Computed values

r2SCAN+rVV10 run on GeH4 on GaN(0001), top Ga atoms three-quarters OH-terminated and one-quarter H2O-terminated, adsorbed as the whole molecule, 0.95 per square nanometre (remark: the slab has an unscreened polarization field; the surface is metastable, as it has a lower form) finished: closest nonbonded contact between adsorbate Ge and surface O = 3.18 Å, largest Ge-H bond length change, adsorbed minus free molecule = 0.005 Å